Computed values

| Crystal | Space group | System | Theory | Remark | Result |
|---|---|---|---|---|---|
| orthorhombic Mo₂N | #59 | v_N[0], cell size N_atoms = 24 | PBEsol | - | density of states within about 0.4 eV of the Fermi level 0.537 states/eV per atom |
| tetragonal CaY₂SnN | #123 | Snᵢ[0], cell size N_atoms = 30 | r2SCAN+D3(BJ) | - | density of states within about 0.4 eV of the Fermi level 0.318 states/eV per atom |
| cubic ScTaFe₄ | #216 | Nᵢ[0], cell size N_atoms = 24 | r2SCAN+rVV10 | - | density of states within about 0.4 eV of the Fermi level 0.570 states/eV per atom; spin polarisation near the Fermi level -3.17 %; net spin moment of the cell 28.99 μB; largest spin moment on one atom 2.529 μB |
| orthorhombic Sc₄PSeS₂ | #74 | - | r2SCAN | - | density of states within about 0.4 eV of the Fermi level 0.463 states/eV per atom |
| TaW3S4Se4 | Imm2 | neutral W vacancy (next to 4 S and 2 Se), 24-atom cell | r2SCAN | - | density of states within about 0.4 eV of the Fermi level 0.208 states/eV per atom |
| cubic Ni₂As | #225 | - | MS-PBEl | - | density of states within about 0.4 eV of the Fermi level 0.814 states/eV per atom |
| tetragonal AuCu₂GaS₄ | #121 | Cl_S, 1 out of 16 | PBEsol | - | density of states within about 0.4 eV of the Fermi level 0.532 states/eV per atom |
| trigonal ScMo₃Fe₈ | #156 | vanadium replacing molybdenum (next to 12 Fe and 4 Mo), 1 out of 9 | r2SCAN | doubtful | density of states within about 0.4 eV of the Fermi level 0.814 states/eV per atom; spin polarisation near the Fermi level 15.13 %; net spin moment of the cell 55.91 μB; largest spin moment on one atom 2.720 μB |
| trigonal Ga₆Al₂N₇P | #156 | P_N[0] (site 5 of 7), cell size N_atoms = 48 | HSE06 | - | density of states within about 0.4 eV of the Fermi level 0.040 states/eV per atom |
| Zr5NbC6 | C2/m | neutral C vacancy (site 2 of 2), 36-atom cell | HSE06 | - | density of states within about 0.4 eV of the Fermi level 0.170 states/eV per atom |
| triclinic Pd₃As | #1 | Pb_As, 1 out of 8 | r2SCAN-L | - | density of states within about 0.4 eV of the Fermi level 0.452 states/eV per atom |
| Pt2CuAl | P4/mmm | Ge substituting for Cu, 1 in 8 | LDA | - | density of states within about 0.4 eV of the Fermi level 0.235 states/eV per atom |
| Ta6Co7 | R-3m | - | PBEsol | - | density of states within about 0.4 eV of the Fermi level 1.177 states/eV per atom |
| Co7Ag5Cu2 | P3m1 | Ni substituting for Co (site 1 of 7), 3.57% Ni | r2SCAN | - | density of states within about 0.4 eV of the Fermi level 0.587 states/eV per atom; spin polarisation near the Fermi level -56.01 %; net spin moment of the cell 51 μB; largest spin moment on one atom 2.047 μB |
| trigonal Zr₃Fe₃NiGe₂ | #157 | Al_Ge, 1 out of 6 | PBEsol | doubtful: it relaxed to a cell whose proportions differ from the given one's by over 8% | density of states within about 0.4 eV of the Fermi level 0.927 states/eV per atom; spin polarisation near the Fermi level -18.07 %; net spin moment of the cell 3.869 μB; largest spin moment on one atom 0.957 μB |
| NaCl-type NpS | - | v_S[0], cell size N_atoms = 32 | PBEsol | - | density of states within about 0.4 eV of the Fermi level 2.851 states/eV per atom; spin polarisation near the Fermi level 75.95 %; net spin moment of the cell 61.84 μB; largest spin moment on one atom 3.335 μB |
| rhombohedral LaPdGaAl | #160 | Cd_Ga, 1 out of 8 | PBEsol | - | density of states within about 0.4 eV of the Fermi level 0.716 states/eV per atom |
| LaY2In6 | P6/mmm | neutral Y-on-In antisite, 27-atom cell | r2SCAN+SOC | - | density of states within about 0.4 eV of the Fermi level 0.428 states/eV per atom |
| Co4Cu | P-6m2 | Au substituting for Cu, 25% Au | PBEsol | - | density of states within about 0.4 eV of the Fermi level 0.942 states/eV per atom; spin polarisation near the Fermi level -52.12 %; net spin moment of the cell 25.31 μB; largest spin moment on one atom 1.675 μB |
| cubic V₄AgTe₈ | #216 | - | LDA | - | density of states within about 0.4 eV of the Fermi level 0.672 states/eV per atom; spin polarisation near the Fermi level 39.48 %; largest spin moment on one atom 1.486 μB |
| Nb3VRu4 | P4/mmm | neutral V vacancy, 32-atom cell | HSEsol | - | density of states within about 0.4 eV of the Fermi level 0.638 states/eV per atom |
| rhombohedral Cr₇Fe | #166 | Mn_Fe, 1 out of 4 | r2SCAN | - | density of states within about 0.4 eV of the Fermi level 0.769 states/eV per atom; spin polarisation near the Fermi level 15.76 %; net spin moment of the cell 7.301 μB; largest spin moment on one atom 2.327 μB |
| HfMoSb | I4/mmm | - | HSE06 | - | density of states within about 0.4 eV of the Fermi level 0.182 states/eV per atom; shear modulus (Hill average) 49.06 GPa; Young's modulus (Hill average) 128.2 GPa; elastic constant C11 203.2 GPa; elastic constant C12 22.91 GPa; elastic constant C13 80.96 GPa |
| tetragonal Y₂Au₃Zn₄Al | #115 | - | TM | - | density of states within about 0.4 eV of the Fermi level 0.481 states/eV per atom |